{"compound": "Ta2V2W3", "space_group": "R-3m", "method": "HSE06", "DOS near EF (about ±0.2 eV) [states/eV per atom]": 0.790}
{"compound": "Ni2AgCuIn2", "space_group": "P3m1", "system": "-3% (11-20) biaxial strain, out-of-plane dimension fixed", "method": "LDA", "DOS near EF (about ±0.2 eV) [states/eV per atom]": 0.428, "strain energy per atom [meV atom⁻¹]": 29.09, "average in-plane stress (tensile positive) [GPa]": -11.89}
{"compound": "CePdBi", "space_group": "P6_3/mmc", "system": "lattice fixed to that of CePdSb", "method": "HSE06", "DOS near EF (about ±0.2 eV) [states/eV per atom]": 0.220, "degree of spin polarisation around EF [%]": 61.15, "maximum spin magnetic moment on a single atom [μ_B]": 1.014}
{"compound": "AuCu", "space_group": "I4_1/amd", "method": "LDA", "DOS near EF (about ±0.2 eV) [states/eV per atom]": 0.287, "mean Fermi velocity ⟨vF⟩ [10⁵ m/s]": 11.21}